DFT results

With r2SCAN+rVV10, we obtain for the S_O defect near the amorphous HfO₂/1L WS₂ interface (3.0 Å deep in the a-HfO₂ layer measured from interface 1, bonded to 3 Hf) (remark: one site in one model; shallow levels aren't counted; includes a wider rearrangement of the stack; a more oxidized form may be more stable) a stable charge state with the Fermi level at the VBM of monolayer WS₂ of 4 e and a q_stable (EF = E_CBM of monolayer WS₂) of 0.00 e.